Calculated properties

At the r²SCAN+rVV10 level, ZnGaAlTe3Se [No. 1] shows a field gradient Vzz (Se) of -17.9 ×10²¹ V/m² and a field gradient's asymmetry (Se) of 0.62.
According to r²SCAN, BaNi4Sb12 [No. 204] has a field gradient Vzz (Ba) of 0.00 ×10²¹ V/m², a field gradient Vzz (Ni) of -0.61 ×10²¹ V/m², a field gradient's asymmetry (Ni) of 0.00, a quadrupole coupling size (Ni) of 2.39 MHz, a highest NQR line (Ni) of 1.19 MHz and a field gradient Vzz (Sb) of -8.81 ×10²¹ V/m².